DFT results

* copper metavanadate (CuV$_2$O$_6$) (C2/c): r2SCAN+U magnitude of e²qQ/h at the V site 3.63 MHz, highest-frequency V NQR line 0.695 MHz
* Ba2SrInO (P4/mmm): r2SCAN+rVV10 magnitude of e²qQ/h at the Sr site 89.3 MHz, highest-frequency Sr NQR line 14.9 MHz, V$_{zz}$(In) 13.8 ×10²¹ V/m², EFG asymmetry parameter η at the In site 0.00, magnitude of e²qQ/h at the In site 257 MHz, highest-frequency In NQR line 42.8 MHz
* Nb$_3$Mn$_3$Ge$_2$Si (P$\bar{6}$2m): DFT (r2SCAN) magnitude of e²qQ/h at the Mn site 11.2 MHz, highest-frequency Mn NQR line 3.15 MHz, V$_{zz}$(Ge) -0.54 ×10²¹ V/m², EFG asymmetry parameter η at the Ge site 0.98, magnitude of e²qQ/h at the Ge site 2.54 MHz, highest-frequency Ge NQR line 0.388 MHz
* SrCaLaSbO$_6$ (Pc): DFT (r2SCAN) magnitude of e²qQ/h at the Ca site 0.609 MHz, highest-frequency Ca NQR line 0.118 MHz, V$_{zz}$(La) -12.3 ×10²¹ V/m², EFG asymmetry parameter η at the La site 0.32, magnitude of e²qQ/h at the La site 61.4 MHz, highest-frequency La NQR line 13.0 MHz
* Mn(NH$_3$)$_2$Cl$_2$ (C2/m): r2SCAN+U+rVV10 magnitude of e²qQ/h at the N site 2.92 MHz, highest-frequency N NQR line 2.23 MHz, V$_{zz}$(Cl) -4.80 ×10²¹ V/m², EFG asymmetry parameter η at the Cl site 0.30, magnitude of e²qQ/h at the Cl site 9.47 MHz, highest-frequency Cl NQR line 4.81 MHz
* La$_2$Ni$_3$RuSb$_4$ (P$\bar{4}$m2): DFT (r2SCAN) magnitude of e²qQ/h at the Ru site 72.9 MHz, highest-frequency Ru NQR line 21.9 MHz
* Nb$_2$NiZn$_3$ (P6$_3$/mmc): DFT (r2SCAN) magnitude of e²qQ/h at the Ni site 0.623 MHz, highest-frequency Ni NQR line 0.312 MHz, V$_{zz}$(Zn) 3.24 ×10²¹ V/m², EFG asymmetry parameter η at the Zn site 0.34, magnitude of e²qQ/h at the Zn site 9.55 MHz, highest-frequency Zn NQR line 2.80 MHz
* Cu$_2$ZnHfS$_4$ (I$\bar{4}$2m): DFT (r2SCAN) magnitude of e²qQ/h at the Zn site 1.14 MHz, highest-frequency Zn NQR line 0.343 MHz, V$_{zz}$(Hf) 6.35 ×10²¹ V/m², EFG asymmetry parameter η at the Hf site 0.00, magnitude of e²qQ/h at the Hf site 518 MHz, highest-frequency Hf NQR line 111 MHz
* Ag$_3$ScCl$_6$ (R$\bar{3}$): DFT (r2SCAN) magnitude of e²qQ/h at the Cl site 11.0 MHz, highest-frequency Cl NQR line 6.32 MHz
* NaBi(CO$_3$)$_2$ (C2/c): DFT (r2SCAN) magnitude of e²qQ/h at the Bi site 202 MHz, highest-frequency Bi NQR line 32.6 MHz, V$_{zz}$(C) 3.96 ×10²¹ V/m², EFG asymmetry parameter η at the C site 0.15
* RbK(OH)Cl (P21/m): DFT (r2SCAN) magnitude of e²qQ/h at the K site 2.82 MHz, highest-frequency K NQR line 1.55 MHz, V$_{zz}$(O) 14.5 ×10²¹ V/m², EFG asymmetry parameter η at the O site 0.05, magnitude of e²qQ/h at the O site 8.95 MHz, highest-frequency O NQR line 2.68 MHz
* RbCeMnSe3 (Cmcm): r2SCAN+rVV10 magnitude of e²qQ/h at the Mn site 27.4 MHz, highest-frequency Mn NQR line 8.13 MHz
* RbBiBeS$_3$ (P2$_1$/m): r2SCAN+rVV10 magnitude of e²qQ/h at the Bi site 123 MHz, highest-frequency Bi NQR line 20.2 MHz, V$_{zz}$(Be) -0.31 ×10²¹ V/m², EFG asymmetry parameter η at the Be site 0.03, magnitude of e²qQ/h at the Be site 0.402 MHz, highest-frequency Be NQR line 0.201 MHz
* Sr$_2$Ca$_2$Pd$_{15}$ (R$\bar{3}$m): DFT (r2SCAN) magnitude of e²qQ/h at the Ca site 5.92 MHz, highest-frequency Ca NQR line 1.27 MHz
* Hf$_2$TaNbGe$_2$ (Immm): DFT (r2SCAN) magnitude of e²qQ/h at the Ta site 845 MHz, highest-frequency Ta NQR line 177 MHz, V$_{zz}$(Nb) -4.09 ×10²¹ V/m², EFG asymmetry parameter η at the Nb site 0.49, magnitude of e²qQ/h at the Nb site 31.6 MHz, highest-frequency Nb NQR line 5.16 MHz
* Ni2InGa (P63/mmc): DFT (r2SCAN) magnitude of e²qQ/h at the In site 102 MHz, highest-frequency In NQR line 17.0 MHz, V$_{zz}$(Ga) 13.1 ×10²¹ V/m², EFG asymmetry parameter η at the Ga site 0.00, magnitude of e²qQ/h at the Ga site 54.0 MHz, highest-frequency Ga NQR line 27.0 MHz
* SrGe$_2$As$_2$ (R$\bar{3}$m): r2SCAN+rVV10 magnitude of e²qQ/h at the Ge site 15.7 MHz, highest-frequency Ge NQR line 2.62 MHz, V$_{zz}$(As) -8.19 ×10²¹ V/m², EFG asymmetry parameter η at the As site 0.00, magnitude of e²qQ/h at the As site 61.6 MHz, highest-frequency As NQR line 30.8 MHz
* MgTi$_2$Co$_2$ (P4/mbm): DFT (r2SCAN) magnitude of e²qQ/h at the Ti site 20.1 MHz, highest-frequency Ti NQR line 4.27 MHz, V$_{zz}$(Co) 2.42 ×10²¹ V/m², EFG asymmetry parameter η at the Co site 0.70, magnitude of e²qQ/h at the Co site 24.6 MHz, highest-frequency Co NQR line 5.00 MHz
* TiNi$_2$B$_4$ (Immm): DFT (r2SCAN) magnitude of e²qQ/h at the Ni site 12.5 MHz, highest-frequency Ni NQR line 6.51 MHz
* CaNi$_4$Ge$_2$ (P4$_2$/mnm): DFT (r2SCAN) magnitude of e²qQ/h at the Ni site 4.19 MHz, highest-frequency Ni NQR line 2.23 MHz, V$_{zz}$(Ge) 6.14 ×10²¹ V/m², EFG asymmetry parameter η at the Ge site 0.42, magnitude of e²qQ/h at the Ge site 29.1 MHz, highest-frequency Ge NQR line 4.78 MHz
* Zr$_2$NiCu (Pm): DFT (r2SCAN) magnitude of e²qQ/h at the Cu site 26.4 MHz, highest-frequency Cu NQR line 13.2 MHz
* Sc$_3$NiIr$_2$Al$_3$ (P$\bar{6}$2m): DFT (r2SCAN) magnitude of e²qQ/h at the Al site 2.45 MHz, highest-frequency Al NQR line 0.734 MHz
* Ba$_2$Zn(P$_3$O$_9$)$_2$(O$_2$)$_5$ (C2/c): DFT (r2SCAN) magnitude of e²qQ/h at the Zn site 57.2 MHz, highest-frequency Zn NQR line 17.1 MHz
* LaNiPdGa$_2$ (P4/nmm): DFT (r2SCAN) magnitude of e²qQ/h at the Ni site 13.2 MHz, highest-frequency Ni NQR line 6.61 MHz, V$_{zz}$(Pd) -1.64 ×10²¹ V/m², EFG asymmetry parameter η at the Pd site 0.00, magnitude of e²qQ/h at the Pd site 26.1 MHz, highest-frequency Pd NQR line 7.84 MHz
* NaTl$_3$In$_2$Br$_6$ (C2/m): r2SCAN+rVV10 magnitude of e²qQ/h at the In site 20.8 MHz, highest-frequency In NQR line 3.24 MHz
* Cs2CaCu3F12 (R-3m): DFT (r2SCAN) magnitude of e²qQ/h at the Ca site 2.38 MHz, highest-frequency Ca NQR line 0.509 MHz, V$_{zz}$(Cu) -8.71 ×10²¹ V/m², EFG asymmetry parameter η at the Cu site 0.10, magnitude of e²qQ/h at the Cu site 46.3 MHz, highest-frequency Cu NQR line 23.2 MHz
* InNbOCl$_4$ (C2): r2SCAN+rVV10 magnitude of e²qQ/h at the Nb site 102 MHz, highest-frequency Nb NQR line 17.0 MHz, V$_{zz}$(O) -1.85 ×10²¹ V/m², EFG asymmetry parameter η at the O site 0.14, magnitude of e²qQ/h at the O site 1.14 MHz, highest-frequency O NQR line 0.341 MHz
* MnFeF5·2H2O (Imma): r2SCAN+U magnitude of e²qQ/h at the H site 0.262 MHz, highest-frequency H NQR line 0.206 MHz
* SrPd$_2$Al (R$\bar{3}$m): DFT (r2SCAN) magnitude of e²qQ/h at the Pd site 107 MHz, highest-frequency Pd NQR line 32.0 MHz, V$_{zz}$(Al) 3.33 ×10²¹ V/m², EFG asymmetry parameter η at the Al site 0.00, magnitude of e²qQ/h at the Al site 11.8 MHz, highest-frequency Al NQR line 3.54 MHz
* Mg3Rh3CuZn2 (P-62m): DFT (r2SCAN) magnitude of e²qQ/h at the Zn site 5.02 MHz, highest-frequency Zn NQR line 1.51 MHz
* SrCoSi$_2$ (Cmcm): DFT (r2SCAN) magnitude of e²qQ/h at the Co site 30.6 MHz, highest-frequency Co NQR line 6.37 MHz, V$_{zz}$(Si) 3.09 ×10²¹ V/m², EFG asymmetry parameter η at the Si site 0.25
* TiCu9In2 (R-3m): DFT (r2SCAN) magnitude of e²qQ/h at the In site 19.7 MHz, highest-frequency In NQR line 3.29 MHz